First-principles data

| formula | symmetry | method | remark | result |
|---|---|---|---|---|
| CoSi2(111)/monoclinic HfO2(10-1) interface | - | r²SCAN+rVV10 | this method failed a lab check: work of separation | ideal work of separation 1.43 J/m² |
| Al1 Hf6 Ni1 Sb1 | P-6 | r²SCAN | - | bulk elastic modulus 131 GPa |
| CaF2(110) on Sc2S3(001) | - | r²SCAN+rVV10 with HSE06 band edges | - | Ev(film) - Ev(substrate) -5.60 eV; Ec(film) - Ec(substrate) 1.96 eV |
| SrO(100) on As2Te3(001), coincidence cell 2 | - | r²SCAN+rVV10 with HSE06 band edges | - | Ev(film) - Ev(substrate) -1.51 eV; Ec(film) - Ec(substrate) 2.60 eV |
| CuAl2(101)/MgO(100) interface, coincidence cell 2 | - | r²SCAN+rVV10 | this method failed a lab check: work of separation | ideal work of separation 0.657 J/m² |
| CaS(100)/RbTmS2(10-11) interface, coincidence cell 3 | - | r²SCAN+rVV10 | - | ideal work of separation 0.329 J/m²; shortest interatomic distance across the interface 3.00 Å; interface dipole Δ 1.47 eV |
| NaI(100) on CaO2(001) | - | r²SCAN+rVV10 with HSE06 band edges | - | Ev(film) - Ev(substrate) 0.299 eV; Ec(film) - Ec(substrate) -0.342 eV |
| B6As(10-11) on MgS(100) | - | r²SCAN+rVV10 with HSE06 band edges | - | Ev(film) - Ev(substrate) 1.10 eV; Ec(film) - Ec(substrate) 0.656 eV |
| hexagonal CdSe(10-10)/Ag4SiO4(101) interface | - | r²SCAN+rVV10 | - | ideal work of separation 0.994 J/m²; shortest interatomic distance across the interface 2.22 Å; interface dipole Δ 0.137 eV |
| Fm-3m NaBr(110) on Pnma GeS(001) | - | r²SCAN+rVV10 with HSE06 band edges | - | Ev(film) - Ev(substrate) -2.29 eV; Ec(film) - Ec(substrate) 1.36 eV |
| Ho(10-11)/RuGe(100) interface | - | r²SCAN+rVV10 | this method failed a lab check: work of separation | ideal work of separation 3.72 J/m² |
| VFeSb(100)/LaOS(201) interface | - | r²SCAN+rVV10 | - | ideal work of separation 1.82 J/m²; shortest interatomic distance across the interface 1.68 Å; interface dipole Δ 0.137 eV |
| YZn(100)/cubic ZnS(110) interface, coincidence cell 2 | - | r²SCAN+rVV10 | this method failed a lab check: work of separation | ideal work of separation 1.92 J/m² |
| HfH2(101)/InSb(100) interface | - | r²SCAN+rVV10 | this method failed a lab check: work of separation | ideal work of separation 1.24 J/m² |
| NiSi2(110)/B6P(01-12) interface | - | r²SCAN+rVV10 | this method failed a lab check: work of separation | ideal work of separation 2.84 J/m² |
| BaF2(110)/KCl(100) interface, coincidence cell 3 | - | r²SCAN+rVV10 | - | ideal work of separation 0.292 J/m²; shortest interatomic distance across the interface 2.68 Å; interface dipole Δ -0.0103 eV |